{"compound": "CoNb2", "system": "thin film exposing the (101) face, ca. 10 Å thick, outermost cobalt exchanged for manganese", "method": "LDA", "density of states within about 0.2 eV of the Fermi level [states/eV per atom]": 1.292}
{"compound": "orthorhombic Al3As2Sb", "space_group": "Pmn2_1, No. 31", "method": "r²SCAN", "volume [Å³ per atom]": 24.9}
{"compound": "hexagonal IrRu5", "space_group": "P-62m, No. 189", "method": "r²SCAN", "calculated band gap [eV]": 0.00}
{"compound": "CaLaSe2", "space_group": "I41/amd", "system": "neutral Se vacancy, 32-atom cell", "method": "r²SCAN", "density of states within about 0.4 eV of the Fermi level [states/eV per atom]": 0.429}
{"compound": "rhombohedral BiCoLa3", "space_group": "R-3m, No. 166", "system": "point defect Al_Co, on 1 of 7 sublattice sites", "method": "HSE06", "density of states within about 0.4 eV of the Fermi level [states/eV per atom]": 0.683}
{"compound": "hexagonal Al2Ir (10-10) surface", "space_group": "P-62m, No. 189", "system": "12.3 Å thick film", "method": "HSE06", "density of states within about 0.2 eV of the Fermi level [states/eV per atom]": 0.263}
{"compound": "tetragonal ordered Sr0.5Ca0.5O (110) surface", "space_group": "P4/mmm, No. 123", "system": "22.3 Å thick film", "method": "HSE06", "mean distance to the nearest neighbour [Å]": 2.454, "distance between the film's outermost nuclei [Å]": 20.11, "shortest distance between two atoms [Å]": 2.313}
{"compound": "Ni3Cu", "space_group": "Imm2", "system": "(100) surface, 4.9 Å film", "method": "HSE06", "calculated band gap [eV]": 0.00}
{"compound": "monoclinic C5Hf2Nb3", "space_group": "C2/m, No. 12", "system": "point defect Mo_Nb (site 1 of 2), on 1 of 9 sublattice sites", "method": "GGA-PBEsol", "density of states within about 0.4 eV of the Fermi level [states/eV per atom]": 0.288}
{"compound": "cubic CuPdScSn (110) surface", "space_group": "F-43m, No. 216", "system": "6.8 Å thick film", "method": "GGA-PBEsol", "surface energy [J/m²]": 1.34}
{"compound": "monoclinic ClGa", "space_group": "C2/m, No. 12", "system": "2D sheet, N = 3 layers", "method": "rVV10", "remark": "doubtful: the gap is so narrow that the bands may be inverted", "mean electron mass [electron masses]": 0.03}
{"compound": "YHBrI", "system": "neutral Y vacancy in a sheet, 36-atom cell, from the pure elements", "method": "r²SCAN", "defect formation energy [eV]": 9.88}
{"compound": "Ba2LaTaO6", "space_group": "C2/m", "method": "r2SCAN+rVV10", "calculated widest gap near the Fermi level [eV]": 4.151, "calculated gap between filled and empty levels [eV]": 4.151}
{"compound": "orthorhombic SbScTe", "space_group": "Pnma, No. 62", "method": "BEEF-vdW", "remark": "doubtful: the gap is so narrow that the bands may be crossed or inverted", "calculated smallest direct gap [eV]": 0.462}
{"compound": "K2LaBiSe4", "space_group": "P2/m", "method": "r²SCAN", "volume [Å³ per atom]": 31.5}
{"compound": "tetragonal Ga5Ni4Ru (110) surface", "space_group": "P4/mmm, No. 123", "system": "6.2 Å thick film", "method": "r2SCAN+rVV10", "calculated band gap [eV]": 0.00}
{"compound": "SrAg2GaS4", "space_group": "I-42m", "system": "(100) surface, 16.8 Å film", "method": "HISS", "remark": "doubtful: the cells may differ in a second way, such as a distortion that only some of them made, so their differences needn't come from the stated change", "density of states within about 0.2 eV of the Fermi level [states/eV per atom]": 0.313}
{"compound": "orthorhombic AlGaIrZr", "space_group": "Cmc2_1, No. 36", "method": "BLYP", "density of states within about 0.4 eV of the Fermi level [states/eV per atom]": 0.516}
{"compound": "trigonal Au2KTe2Tl (11-20) surface", "space_group": "P-3m1, No. 164", "system": "4.7 Å thick film", "method": "PET-MAD-S 1.6 (machine-learned potential)", "surface energy [J/m²]": 0.15}
{"compound": "rhombohedral Ca2Pd6Si (0001) surface", "space_group": "R-3m, No. 166", "system": "20.2 Å thick film", "method": "PET-OMat-S (machine-learned potential)", "remark": "doubtful", "surface energy [J/m²]": 1.02}
{"compound": "orthorhombic B4Ir5La2", "space_group": "Fmmm, No. 69", "system": "point defect Co_Ir (site 2 of 3), on 1 of 15 sublattice sites", "method": "GGA-PBEsol", "substitution energy [eV]": 0.55}
{"compound": "HfAgGe2", "space_group": "P4/nmm", "system": "(101) surface, 10.7 Å film", "method": "GGA-PBEsol", "density of states within about 0.2 eV of the Fermi level [states/eV per atom]": 0.572}
{"compound": "Be2SeTe", "space_group": "I-42d", "method": "r²SCAN", "hole mass (harmonic mean over directions) [m_e]": 0.423}
{"compound": "tetragonal ordered Cd0.5Zn0.5SiAs2", "space_group": "I-4, No. 82", "method": "HSE06", "calculated band gap [eV]": 1.70}